When the (11-20) SrMnF6 surface (space group R-3m) (slab thickness = 7.1 Å) is calculated with PBEsol, the IP is 8.20 eV.
When the (010) cadmium orthostannate surface (space group C2/m) (slab thickness = 8.2 Å) is calculated with LDA, the IP is 6.03 eV.
We ran PBEsol on the (11-20) dilithium peroxide surface (space group P-6m2) (slab thickness = 7.8 Å) and found that its IP is 3.83 eV.
When the (001) SnF3 surface (space group Fm-3m) (slab thickness = 4.3 Å) is calculated with r2SCAN, the IP is 8.36 eV.
We ran HSE06 on the point defect La_Sc in a sheet of ScInS3 (1-in-4 replacement) (remark: doubtful) and found that its IP is 7.06 eV.
We ran PBEsol on the (100) CaYAgS3 surface (space group P21/m) (slab thickness = 14.6 Å) and found that its IP is 5.55 eV.
When the (001) surface of NaP (space group P212121) (15.1 Å film) is calculated with PBEsol, the IP is 2.60 eV.
When a sheet of BiSb3S2Te4 (space group Pm) (2 layers) is calculated with TASK (remark: doubtful), the IP is 4.68 eV.
When a sheet of alpha-MgCl2 (space group R-3m) (1 layer) is calculated with PBEsol+D3, the IP is 8.19 eV.
When the (010) SrSn2Te3 surface (space group C2/m) (slab thickness = 20.5 Å) is calculated with PBEsol, the IP is 4.90 eV.
When the (010) surface of Cu2ZnGeS2Se2 (space group Pmn21) (13.2 Å film) is calculated with WC, the IP is 5.10 eV.
We ran HISS on the (010) Cd2OS surface (space group Cm) (slab thickness = 7.7 Å) and found that its IP is 6.88 eV.
When a two-dimensional crystal of Sn4PtS5Se5 (space group Cm) (number of layers: 1) is calculated with r2SCAN+D3(BJ) (remark: doubtful), the IP is 6.24 eV.
We ran r2SCAN on the (100) surface of LiAgMoO4 (space group I-4) (12.6 Å film) and found that its IP is 7.14 eV.
When the (001) surface of SrMgGe (space group Pnma) (12.7 Å film) is calculated with r2SCAN, the IP is 2.27 eV.
We ran PBEsol on the neutral point defect V_Se (site 1 of 3) in a sheet of WMoSSe3 (36-site supercell) (remark: doubtful) and found that its IP is 5.54 eV.
When the (110) Ag2SnTe3 surface (space group Cmc21) (slab thickness = 20.2 Å) is calculated with r2SCAN, the IP is 5.08 eV.
We ran HSE12s on the (010) surface of K2Se5 (space group C2/m) (12.4 Å film) and found that its IP is 4.84 eV.
When the (010) ordered In0.5Ga0.5P surface (space group Cm) (slab thickness = 8.0 Å) is calculated with r2SCAN+SOC, the IP is 5.52 eV.
We ran PBEsol on the (100) Ca2BiF surface (space group P21/c) (slab thickness = 8.8 Å) and found that its IP is 3.12 eV.
We ran HSE06 on the (010) Cd2HgO3 surface (space group Imm2) (slab thickness = 10.8 Å) and found that its IP is 6.34 eV.
We ran r2SCAN on the (110) MnFe2F8 surface (space group I-42m) (slab thickness = 10.0 Å) (remark: not the ground state) and found that its IP is 7.16 eV.
We ran r2SCAN on the (11-20) SrCu2Se2 surface (space group P-3m1) (slab thickness = 10.3 Å) and found that its IP is 3.70 eV.
We ran HSE06 on the (100) Al6PAs5 surface (space group C2) (slab thickness = 17.9 Å) and found that its IP is 5.87 eV.